In the lab, unstrained Zr3N4 (cubic (c-Zr3N4), I-43d) shows a band gap of 1.6 eV. Calculations on c-zirconium(IV) nitride [I-43d] (+2% biaxial strain parallel to (001)) with HSE06 hybrid DFT yield a computed E_g^dir of 1.462 eV, an elastic strain energy of 10.60 meV per atom and a mean biaxial stress (tension positive) of 6.994 GPa.
With HISS, we obtain for rhombohedral Ti₂Se₃ [R-3c] (+1% biaxial strain parallel to (0001)) (remark: doubtful) a computed E_g^dir of 1.652 eV.
With r2SCAN meta-GGA, we obtain for orthorhombic ZrSi₂C₃ [Imm2] a computed E_g^dir of 0.602 eV.
With HSE06 hybrid DFT, we obtain for Ga2B2As3Sb [R3m] (on the lattice of Ga2B2P3Sb) a computed E_g^dir of 0.912 eV.
Calculations on monoclinic ordered In₀.₂₅Al₀.₇₅Sb₀.₅As₀.₅ [Cm] (-0.8% biaxial strain parallel to (010)) with TASK yield a computed E_g^dir of 1.283 eV.
With HSE06 hybrid DFT, we obtain for trigonal Al₅GaN₆ [P31m] a computed E_g^dir of 5.191 eV.
With HSEsol, we obtain for zinc-blende magnesium sulfide a computed E_g^dir of 4.398 eV.
With HSE06 hybrid DFT, we obtain for rhombohedral Al₅N₂P₃ [R3m] a computed E_g^dir of 0.588 eV.
With evGW0@PBEsol, we obtain for BeZn3S2Se2 [Amm2] a computed E_g^dir of 3.343 eV.
Calculations on Rb2AuAs [Cmcm] (on the lattice of Cs2AuAs) with GW (G0W0@HSE06) yield a computed E_g^dir of 1.729 eV.
Calculations on ZrAuGa [F-43m] (+1.5% uniaxial strain along [001], other dimensions held) with DD-PBE0 yield a computed E_g^dir of 0.723 eV.
With CAM-B3LYP, we obtain for monoclinic Au₃Rb₂KCs₃Cl₃ [Cm] a computed E_g^dir of 5.773 eV.